Simulation summary

Task: estimate the PBE result for GeSn2O3 (space group P21/m, #11).
Answer: ΔE_f -1.2 eV atom⁻¹

Q: What does PBEsol give for wurtzite aluminum arsenide ((10-10) plane strained biaxially by -3%)?
A: The lattice constant c is 6.395 Å, the density ρ is 3.832 g/cc, the average nearest-neighbor distance is 2.424 Å, the minimum distance from As to its nearest neighbors is 2.424 Å, the longest center-to-vertex distance in the As coordination polyhedron is 2.449 Å and the strain perpendicular to the (10-10) plane is 2.201 %.
When unstrained AlAs (zincblende, F-43m) is measured, the density is 3.76 g/cm³.